Simulation summary

bilayer MoS$_2$ (0° twist, sliding from AbA BcB to AbA CaC), layers pressed together at 8 GPa, registry given from bottom to top, anions as capital letters by r2SCAN+rVV10 (remark: not checked against measurements) → 2D elastic constant C11 of one layer 144.5 N/m, 2D elastic constant C12 of one layer 36.0 N/m
AbBcA BaCcB → AbBcA CbAaC sliding pathway of bilayer α-In$_2$Se$_3$ with its four-coordinate sides on the outside, under -4% biaxial strain, stacking listed bottom to top, anions in uppercase by rev-vdW-DF2 (remark: not checked against measurements) → 2D elastic constant C11 of one layer 84.4 N/m, 2D elastic constant C12 of one layer 38.3 N/m